Simulation summary

r²SCAN+rVV10 predicts that Pm-3m BaMoO3(100) on Fm-3m MgS(100) (remark: this method failed a lab check: work of separation) has a work of separation of 1.09 J/m².
r²SCAN+rVV10 gives a film of Na2Te (111) [Fm-3m] on MoSe2 (0001) [P63/mmc] a work of separation of 0.281 J/m², a shortest distance across of 2.96 Å and an interface dipole of -0.495 eV.
r²SCAN+rVV10 with HSE06 band edges predicts that R-3c Ti2O3(01-12) on F-43m ZnSe(110) (remark: this method failed a lab check: a barrier's change between two metals on one substrate) has an electron barrier of 0.0300 eV and a hole barrier of 2.31 eV.
r²SCAN+rVV10 predicts that I-43d Th3Sb4(110) on C2/c SrAl4O7(001) has a work of separation of 1.44 J/m², a shortest distance across of 2.19 Å and an interface dipole of 1.85 eV.
r²SCAN+rVV10 gives Cmcm Y3Ge4(001) on C2/c Nb2O5(100) (remark: this method failed a lab check: work of separation) a work of separation of 1.76 J/m².
r²SCAN+rVV10 gives a film of K2S3 (010) [Cmc21] on MnSe (100) [Fm-3m] a work of separation of 0.542 J/m², a shortest distance across of 2.66 Å and an interface dipole of -2.60 eV.
r²SCAN+rVV10 gives the zabuyelite-type Li2CO3 (001)–Pt (111) interface (remark: this method failed a lab check: a work of adhesion's change between two substrates) a work of separation of 0.500 J/m², a work of adhesion (at most twice the metal's surface energy) of 0.502 J/m² and a contact angle of 140 degrees.
r²SCAN+rVV10 gives a film of SrSn (001) [Cmcm] on Ga3PO7 (11-20) [R3m] (remark: this method failed a lab check: work of separation) a work of separation of 2.10 J/m².
HSE06 + SOC predicts that Hg0.1875Cd0.8125Se/ZnTe on ZnTe(110) has an electron barrier from the first layer into the second of 1.54 eV, a hole barrier from the first layer into the second of -0.584 eV, a calculated first layer's gap of 1.03 eV and a calculated second layer's gap of 1.99 eV.
r²SCAN+rVV10 gives a film of WS2 (0001) [P63/mmc] on GaAs (111)A [F-43m], fit 3 a work of separation of 0.356 J/m², a shortest distance across of 3.26 Å and an interface dipole of -0.0524 eV.
r²SCAN with HSE06 band edges gives a V/CdS (10-10) Schottky contact (remark: this method failed a lab check: a barrier's change between two contacts on one III–V crystal; this method failed a lab check: a barrier's change between two nitrides or other such compounds on Si or Ge) an electron barrier of 0.00521 eV and a hole barrier of 2.16 eV.
r²SCAN+rVV10 with HSE06 band edges gives R-3c RhF3(01-12) on R-3c Ga2O3(01-12) a valence offset (film less substrate) of 0.996 eV and a conduction offset (film less substrate) of -0.435 eV.
r²SCAN+rVV10 with HSE06 band edges predicts that a RbH (100) [Fm-3m]/CdSe (110) [F-43m] heterostructure has a valence offset (film less substrate) of 0.00894 eV and a conduction offset (film less substrate) of 2.52 eV.
HSE06 + SOC predicts that a GaAsP (P content 93.75%)/GaAsP (P content 56.25%) heterostructure, pseudomorphic on GaAs0.375P0.625(001) has an electron barrier from the first layer into the second of 0.192 eV, a hole barrier from the first layer into the second of -0.176 eV, a calculated first layer's gap of 2.00 eV and a calculated second layer's gap of 2.02 eV.
r²SCAN+rVV10 gives I4/mmm Pt2Si(112) on Fm-3m K2O(110), fit 3 a shortest distance across of 1.66 Å and an interface dipole of 4.43 eV.
r²SCAN+rVV10 predicts that a film of RuSi (100) [P213] on SnO2 (100) [P42/mnm], fit 2 has a work of separation of 2.06 J/m², a shortest distance across of 1.63 Å and an interface dipole of -1.13 eV.
r²SCAN+rVV10 gives a film of TiN (100) [Fm-3m] on Ba3Nb2O8 (0001) [R-3m] a shortest distance across of 2.20 Å.
r²SCAN+rVV10 with HSE06 band edges gives monolayer MoTe2 on Ta(110) (remark: this method failed a lab check: a barrier's change between two contacts, against spectra) an electron barrier of 0.674 eV and a hole barrier of 0.702 eV.
r²SCAN+rVV10 gives a film of Cu (100) [Fm-3m] on SrZrO3 (010) [Pnma] (remark: this method failed a lab check: work of separation) a work of separation of 1.33 J/m².
r²SCAN+rVV10 gives a film of VN (100) [Fm-3m] on Cs2PtCl6 (100) [Fm-3m] a shortest distance across of 3.01 Å and an interface dipole of 0.0912 eV.
r²SCAN+rVV10 with HSE06 band edges gives a CsBr (110) [Pm-3m]/PtS2 (0001) [P-3m1] heterostructure a valence offset (film less substrate) of -0.555 eV and a conduction offset (film less substrate) of 3.81 eV.
r2SCAN predicts that InB3O6 (C2) has a formation energy of -2.4 eV/atom.
r²SCAN+rVV10 predicts that a film of CaSO4 (010) [Cmcm] on BaHCl (001) [P4/nmm] has a work of separation of 0.219 J/m², a shortest distance across of 2.81 Å and an interface dipole of -0.243 eV.
r²SCAN+rVV10 predicts that a film of Mo (110) [Im-3m] on BeP2 (11-1) [C2/c] (remark: this method failed a lab check: work of separation) has a work of separation of 2.53 J/m².